First-principles data

Within rev-vdW-DF2, the reaction SiHCl3* → SiCl3* + H* on Ni/Si-terminated NiSi(111) precovered with 2.6 PF3 per nm² (1.16 nm² cell) is found to have a dTS(Si-H), breaking bond of 1.59 Å, a magnitude of the TS imaginary frequency with the slab atoms held fixed of 230 cm⁻¹, a q_ads(TS), net Bader charge of -0.21 e and a ZPE correction to the forward barrier of -0.08 eV.